DFT results

Compound  Space group  Functional  Result
Lu3TaO7  C222_1  DFT (r2SCAN)  average volume of lutetium atoms by Bader partitioning 12.0 Å^3; average volume of tantalum atoms by Bader partitioning 8.9 Å^3; average volume of oxygen atoms by Bader partitioning 13.6 Å^3
La12YCo7  R-3  DFT (r2SCAN)  E_form 0.05 eV atom⁻¹
LaFeCo3B  P6/mmm  DFT (r2SCAN)  interband ε_2 at 3 eV 17; interband ε_2 at 5 eV 8.4
Li2PaF7  C2/c  DFT (r2SCAN)  valence-band separation E_v1 − E_v2 0.00 eV
C16H20CoMo6N6O22  P-1  r2SCAN+rVV10  number of 3d electrons per cobalt atom in filled states 7.2; centre of gravity of the occupied Co 3d states with respect to the top of the valence band -1.92 eV; number of 4d electrons per molybdenum atom in filled states 3.4; centre of gravity of the occupied Mo 4d states with respect to the top of the valence band -5.46 eV; number of 2p electrons per carbon atom in filled states 2.6; centre of gravity of the occupied C 2p states with respect to the top of the valence band -5.58 eV
Ce3YN4  Cmmm  DFT (r2SCAN)  optical dielectric constant (real part, 633 nm) 8.1; ε″(633 nm) 4.0
MgRh2Bi2  Pmmn  DFT (r2SCAN)  atomic volume 20.7 Å³/atom
FeIrO4  P2/c  r2SCAN+U  ρλ product along the least favorable axis 54.0 ×10⁻¹⁶ Ω m²; degree of transport spin polarisation 43 %
ZrMnAs  P-62m  DFT (r2SCAN)  E_form -0.86 eV atom⁻¹
C6H6AgNO3S  P2_1/c  r2SCAN+rVV10  K_0 27 GPa
SrMg2(AsO4)2  P-1  DFT (r2SCAN)  hole effective mass along a direction 9° from [1−11] 15 m_0; hole effective mass along a direction 12° from [1−1−1] 18 m_0; hole effective mass along a direction 28° from [110] 22 m_0
Tl3MoO3F3  R3  DFT (r2SCAN)  valence-band separation E_v1 − E_v2 0.43 eV
Pu2C3 (plutonium sesquicarbide)  I-43d  DFT (r2SCAN)  optical absorption per unit volume of a small spherical particle in water between 400 and 700 nm 20 μm²/μm³; optical absorption per unit volume of a small spherical particle in water between 700 and 1350 nm 6.7 μm²/μm³
KNiAsCl6  P312  r2SCAN+U+rVV10  net spin moment 0.22 μB per atom
BiRhTeO6  P-31c  DFT (r2SCAN)  electron band mass 0.70 m_0
Li2RaGeS4  I-42m  r2SCAN + SOC  electronic band gap at the r2SCAN+SOC level 2.69 eV
Pb5Bi2Te8  P-3m1  r2SCAN+rVV10  electric field gradient (EFG) V_zz at bismuth nuclei -0.35 ×10²¹ V/m²; asymmetry parameter η of the Bi EFG tensor 0.00; absolute value of the nuclear quadrupole coupling constant of bismuth 3.58 MHz; highest Bi NQR frequency 0.596 MHz
YIrAs  P-62m  DFT (r2SCAN)  unscreened free-carrier plasma energy ħω_p 2.59 eV; lowest principal unscreened plasma frequency 1.53 eV; lowest bulk plasmon energy 18.45 eV; solar absorptance α_s (opaque) 51 %; fraction of daylight transmitted by a 10-nm-thick film 30 %; width of the hyperbolic frequency range 0.00 eV
WPd2  Immm  DFT (r2SCAN)  perceptual lightness L* 80; a* 2; CIELAB b* (+ yellow, − blue) 1; chroma C* 2
CsBiCuTe3  P21/m  r2SCAN+rVV10  plasma frequency 1.70 eV; RMS Fermi velocity 2.91 ×10⁵ m/s; λ × ρ_0 54.0 ×10⁻¹⁶ Ω m²; lowest plasma frequency ω_p 0.29 eV; maximum Drude plasma frequency 2.30 eV; resistivity × MFP along the best axis 32.6 ×10⁻¹⁶ Ω m²
Ag5PTe2Se4  Amm2  r2SCAN+rVV10  reflectance at 450 nm 35 %; reflectance at 550 nm 36 %; reflectance at 633 nm 36 %; reflectance at 650 nm 36 %
CuMg14NiO16  P4/mmm  hybrid DFT (HSE06)  largest unsigned sphere-projected magnetic moment among nickel sites 1.69 μ_B; largest unsigned sphere-projected magnetic moment among copper sites 0.75 μ_B
Pd2Pt2Cu  R-3m  DFT (r2SCAN)  absolute value of the nuclear quadrupole coupling constant of copper 1.55 MHz; highest Cu NQR frequency 0.777 MHz
SrFe(AsO4)2  C2/m  r2SCAN+U  VB1–VB2 splitting in the spin channel of the VBM 0.05 eV